Calculated properties

Compound  Space group  Theory  Result
Ni6Pd3PtCo2  Pmm2  vdW-DF2  computed Eg 0.0 eV
ordered Cd0.5Zn0.5Se0.5Te0.5  Pmm2  BLYP+D3  mean atomic volume 29 Å^3/atom